Simulation summary

[rev-vdW-DF2] In3GaTeSe3 (Pm): energy of mixing from In3GaSe4 and In3GaTe4 in the R3m structure = 16.89 meV/atom